First-principles data

According to r2SCAN meta-GGA, MnIr8 [I4/mmm] has an elastic shear modulus of 211 GPa and a Young's modulus of 522 GPa.
At the r²SCAN+rVV10 level, monoclinic LuScBr4Cl2 [C2/m] shows an elastic shear modulus of 12 GPa and a Young's modulus of 31 GPa.
According to r2SCAN meta-GGA, rhombohedral LiGaAl2SnAs4 [R3m] has an elastic shear modulus of 28 GPa and a Young's modulus of 70 GPa.
At the r2SCAN meta-GGA level, triclinic Mg4TiN4 [P-1] shows an elastic shear modulus of 76 GPa and a Young's modulus of 190 GPa.
At the r2SCAN meta-GGA level, orthorhombic KGaO2 [Pna2_1] shows an elastic shear modulus of 30 GPa and a Young's modulus of 78 GPa.
At the r2SCAN meta-GGA level, triclinic Mg8Ni3Mn2O13 [P1] shows an elastic shear modulus of 112 GPa and a Young's modulus of 277 GPa.
At the r2SCAN meta-GGA level, rhombohedral Sc2B2N [R-3m] shows an elastic shear modulus of 181 GPa and a Young's modulus of 418 GPa.
At the r²SCAN+rVV10 level, monoclinic PbSn2GeTe4 [Cm] shows an elastic shear modulus of 21.9 GPa and a Young's modulus of 54.2 GPa.
At the r2SCAN meta-GGA level, trigonal K2YO2 [P-3m1] shows an elastic shear modulus of 14 GPa and a Young's modulus of 38 GPa.
According to r2SCAN meta-GGA, tetragonal Mn3Cu2As3 [I4/mmm] has an elastic shear modulus of 35 GPa and a Young's modulus of 92 GPa.
At the r2SCAN meta-GGA level, hexagonal YNb3O6 [P6_3/mcm] shows an elastic shear modulus of 111 GPa and a Young's modulus of 274 GPa.
According to r²SCAN+rVV10, orthorhombic Ca3PdO4 [Cmce] has an elastic shear modulus of 64 GPa and a Young's modulus of 165 GPa.
According to r²SCAN+rVV10, trigonal Ga2Si3Se2 [P-3m1] has an elastic shear modulus of 28 GPa and a Young's modulus of 68 GPa.
At the r2SCAN meta-GGA level, orthorhombic YMg5Pd [Cmcm] shows an elastic shear modulus of 23 GPa and a Young's modulus of 61 GPa.
At the r2SCAN meta-GGA level, CsAu2In3 [R-3m] shows an elastic shear modulus of 14 GPa and a Young's modulus of 37 GPa.
According to r²SCAN+rVV10, CuRhTe [Pnma] has an elastic shear modulus of 34 GPa and a Young's modulus of 92 GPa.
At the r2SCAN meta-GGA level, orthorhombic Ni2FeS3 [Pmmn] shows an elastic shear modulus of 19 GPa and a Young's modulus of 46 GPa.
According to GGA-PBEsol, RuZn5 [Immm] has an elastic shear modulus of 67 GPa and a Young's modulus of 174 GPa.
According to GGA-PBEsol, tetragonal Li6SnGe [P4/mmm] has an elastic shear modulus of 22 GPa and a Young's modulus of 54 GPa.
At the r²SCAN+U level, orthorhombic Pt2TiO6 [Pnma] shows an elastic shear modulus of 55 GPa and a Young's modulus of 142 GPa.
At the r2SCAN meta-GGA level, monoclinic Hf5NbN6 [C2/m] shows an elastic shear modulus of 157 GPa and a Young's modulus of 399 GPa.
According to r²SCAN+D4, TiSiTe [P4/nmm] has an elastic shear modulus of 39 GPa and a Young's modulus of 93 GPa.
According to r2SCAN meta-GGA, NiTeS [Pnma] has an elastic shear modulus of 47 GPa and a Young's modulus of 118 GPa.
At the r2SCAN meta-GGA level, orthorhombic TlCuCd2Sb2Se2S4 [Pmn2_1] shows an elastic shear modulus of 6 GPa and a Young's modulus of 14 GPa.
At the r2SCAN meta-GGA level, hexagonal Y2Os3Si [P6_3/mmc] shows an elastic shear modulus of 59 GPa and a Young's modulus of 161 GPa.
According to r2SCAN meta-GGA, tetragonal ZnH2 [P4_2/mnm] has an elastic shear modulus of 39 GPa and a Young's modulus of 101 GPa.
At the GGA-PBEsol level, tetragonal AcMg2Al2 [I4/mmm] shows an elastic shear modulus of 38 GPa and a Young's modulus of 92 GPa.
At the r²SCAN+rVV10 level, cubic CsIn3F6 [Fm-3m] shows an elastic shear modulus of 23 GPa and a Young's modulus of 60 GPa.
According to r2SCAN meta-GGA, cubic LaY3Sb4 [Pm-3m] has an elastic shear modulus of 38 GPa and a Young's modulus of 94 GPa.
At the GGA-PBEsol level, cubic LiPd2As [Fm-3m] shows an elastic shear modulus of 35 GPa and a Young's modulus of 97 GPa.
At the r2SCAN meta-GGA level, orthorhombic ZnMn2WN4 [Pmn2_1] shows an elastic shear modulus of 49 GPa and a Young's modulus of 132 GPa.
According to r²SCAN+rVV10, cubic BaCeAs2 [Fd-3m] has an elastic shear modulus of 32 GPa and a Young's modulus of 82 GPa.